DFT results

Cu3Au-type ScIr3, P = 2 GPa | r2SCAN meta-GGA | density of states N(E) averaged over approximately E_F ± 0.2 eV 0.969 states/eV per atom | mean Fermi speed 4.137 10⁵ m/s | isotropic shear modulus μ (Hill approximation) 124.5 GPa | Young's modulus (Voigt–Reuss–Hill average) 324.4 GPa | C11 366.1 GPa | C12 227.9 GPa
K2TcF6 (P-3m1), at the lattice parameters of Ag2TcF6 | r²SCAN-L (remark: doubtful: the average over energy may be far from the value at the Fermi level itself, and can even change the other way) | density of states N(E) averaged over approximately E_F ± 0.2 eV 1.661 states/eV per atom
Re5Ag3 (Cmm2) | r2SCAN meta-GGA | density of states N(E) averaged over approximately E_F ± 0.2 eV 0.718 states/eV per atom
Mn3SnGe2 (P6/mmm) | WC | density of states N(E) averaged over approximately E_F ± 0.2 eV 0.484 states/eV per atom | spin polarisation in the vicinity of the Fermi level -13.77 % | maximum site-projected spin moment 1.953 μB
Ta2PdS6 (C2/m) | rev-vdW-DF2 | density of states N(E) averaged over approximately E_F ± 0.2 eV 0.130 states/eV per atom
SrAgAl3Ga3 (P4mm), -1.5% biaxial strain parallel to (100) | HSE06 hybrid DFT | density of states N(E) averaged over approximately E_F ± 0.2 eV 0.234 states/eV per atom | E_strain 3.251 meV atom⁻¹ | average in-plane stress (tensile positive) -1.748 GPa
Au2SnBi (P-6m2) | DFT-LDA (remark: doubtful: the average over energy may be far from the value at the Fermi level itself, and can even change the other way) | density of states N(E) averaged over approximately E_F ± 0.2 eV 0.398 states/eV per atom
LaP (Pm-3m) | DFT-LDA | density of states N(E) averaged over approximately E_F ± 0.2 eV 0.452 states/eV per atom | mean Fermi speed 3.498 10⁵ m/s